{"compound": "Ruddlesden-Popper Sr3Fe2O6(101)", "space_group": "I4/mmm", "system": "outermost layer FeO, subsurface O", "method": "r²SCAN+U", "moment within spheres of topmost atoms (Fe) [μB]": 3.66}
{"compound": "Mg2GeO4 (magnesium orthogermanate)", "space_group": "Fd-3m", "system": "neutral O vacancy, μ_O at the O-rich limit", "method": "r2SCAN", "formation energy [eV]": 5.00}
{"compound": "CsNO2", "space_group": "P3121", "system": "Cd on Cs's site, in equilibrium with the phases into which the crystal would decompose", "method": "r²SCAN with HSE06 band edges", "remark": "further charges may be stable", "formation energy with Fermi level at valence band top (charge +1) [eV]": 1.36}
{"compound": "InSbO4", "space_group": "P21/c", "system": "Ni on In's site, in the growth that favours it most", "method": "r²SCAN with HSE06 band edges", "formation energy with Fermi level in mid gap [eV]": 1.25}